Simulation summary

We ran r2SCAN on the Si-N pair (Si_{Zr}–N_{O}) in monoclinic zirconia (charge -1, at a 4-fold site of O, C1 symmetry, atom: the defect's Si, with 3 O and 1 N as neighbours) and found that its on-site force constant along the stiffest axis (all other atoms fixed) is 37.6 eV/Å², its on-site force constant along the intermediate principal axis (all other atoms fixed) is 36.8 eV/Å² and its lowest eigenvalue of the single-atom Hessian (all other atoms frozen) is 27.3 eV/Å².
When interstitial O next to interstitial O in HfO2 in Pca21 (charge 0, at a 3-fold site of O, C1 symmetry, atom: one of the defect's two O, with 1 O and 3 Hf as neighbours) is calculated with r2SCAN, the on-site force constant along the stiffest axis (all other atoms fixed) is 29.6 eV/Å², the on-site force constant along the intermediate principal axis (all other atoms fixed) is 19.2 eV/Å² and the lowest eigenvalue of the single-atom Hessian (all other atoms frozen) is 4.71 eV/Å².
When As on Ga's site next to Be on Ga's site in zinc-blende GaAs in F-43m (charge +1, Cs symmetry, atom: the defect's Be, with 4 As as neighbours) is calculated with r2SCAN, the on-site force constant along the stiffest axis (all other atoms fixed) is 7.66 eV/Å², the on-site force constant along the intermediate principal axis (all other atoms fixed) is 7.11 eV/Å² and the lowest eigenvalue of the single-atom Hessian (all other atoms frozen) is 5.48 eV/Å².
We ran r2SCAN on the F-Be pair (Fᵢ–Be_{Si}) in 4H-silicon carbide (4H polytype, charge 0, Cs symmetry, atom: the defect's Be, with 1 F and 2 C as neighbours) and found that its on-site force constant along the stiffest axis (all other atoms fixed) is 21.6 eV/Å², its on-site force constant along the intermediate principal axis (all other atoms fixed) is 19.6 eV/Å² and its lowest eigenvalue of the single-atom Hessian (all other atoms frozen) is 4.57 eV/Å².
When the K-Al pair (Kᵢ–Al_{Si}) in quartz (silica) in P3₂21, trigonal (charge 0, C1 symmetry, atom: the defect's Al, with 4 O as neighbours) is calculated with r2SCAN, the on-site force constant along the stiffest axis (all other atoms fixed) is 41.7 eV/Å², the on-site force constant along the intermediate principal axis (all other atoms fixed) is 27.9 eV/Å² and the lowest eigenvalue of the single-atom Hessian (all other atoms frozen) is 23.2 eV/Å².
We ran r2SCAN on the Ca-B pair (Ca_{Ga}–B_{Ga}) in wurtzite gallium nitride (charge -1, Cs symmetry, atom: the defect's B, with 3 N as neighbours) (remark: the structure may be metastable in r2SCAN) and found that its on-site force constant along the stiffest axis (all other atoms fixed) is 33.8 eV/Å², its on-site force constant along the intermediate principal axis (all other atoms fixed) is 24.0 eV/Å² and its lowest eigenvalue of the single-atom Hessian (all other atoms frozen) is 11.2 eV/Å².
We ran r2SCAN on the Y-Si pair (Y_{Al}–Si_{Al}) in wurtzite aluminum nitride (charge +1, C1 symmetry, atom: the defect's Si, with 4 N as neighbours) and found that its on-site force constant along the stiffest axis (all other atoms fixed) is 35.6 eV/Å², its on-site force constant along the intermediate principal axis (all other atoms fixed) is 32.2 eV/Å² and its lowest eigenvalue of the single-atom Hessian (all other atoms frozen) is 28.8 eV/Å².
When the O-Al pair (O_{C}–Al_{C}) in diamond (carbon) (charge -2, C1 symmetry, atom: the defect's O, with 1 C and 1 Al as neighbours) is calculated with r2SCAN, the on-site force constant along the stiffest axis (all other atoms fixed) is 85.2 eV/Å², the on-site force constant along the intermediate principal axis (all other atoms fixed) is 25.1 eV/Å² and the lowest eigenvalue of the single-atom Hessian (all other atoms frozen) is 9.59 eV/Å².
When the Si-Mg pair (Si_{In}–Mg_{In}) in bixbyite indium oxide in Ia3̄, cubic (charge 0, C1 symmetry, atom: the defect's Mg, with 5 O as neighbours) is calculated with r2SCAN (remark: the structure may be metastable in r2SCAN; further local modes may be missing), the on-site force constant along the stiffest axis (all other atoms fixed) is 10.1 eV/Å², the on-site force constant along the intermediate principal axis (all other atoms fixed) is 7.85 eV/Å² and the lowest eigenvalue of the single-atom Hessian (all other atoms frozen) is 5.68 eV/Å².
When the vacancy-Si pair (V_{Ga}–Si_{Ga}) in β-gallium oxide (charge -2, at a 4-fold site of Ga, Ci but nearly C2h symmetry, atom: the defect's Si, with 6 O as neighbours) is calculated with r2SCAN, the on-site force constant along the stiffest axis (all other atoms fixed) is 39.2 eV/Å², the on-site force constant along the intermediate principal axis (all other atoms fixed) is 21.2 eV/Å² and the lowest eigenvalue of the single-atom Hessian (all other atoms frozen) is 16.2 eV/Å².
When the Si-O pair (Si_{In}–O_{P}) in zinc blende indium phosphide in F4̄3m, cubic (charge 0, Cs symmetry, atom: the defect's Si, with 1 O and 3 P as neighbours) is calculated with r2SCAN, the on-site force constant along the stiffest axis (all other atoms fixed) is 34.2 eV/Å², the on-site force constant along the intermediate principal axis (all other atoms fixed) is 14.0 eV/Å² and the lowest eigenvalue of the single-atom Hessian (all other atoms frozen) is 10.6 eV/Å².
We ran r2SCAN on the N-Al pair (N_{O}–Al_{Hf}) in ordered Hf₀.₅Zr₀.₅O₂ in Pc, monoclinic (polar orthorhombic phase, Hf and Zr in alternate (001) planes, charge +3, at a 3-fold site of O, C1 symmetry, atom: the defect's Al, with 4 O, 1 N, 1 Hf and 1 Zr as neighbours) and found that its on-site force constant along the stiffest axis (all other atoms fixed) is 31.6 eV/Å², its on-site force constant along the intermediate principal axis (all other atoms fixed) is 22.0 eV/Å² and its lowest eigenvalue of the single-atom Hessian (all other atoms frozen) is 14.1 eV/Å².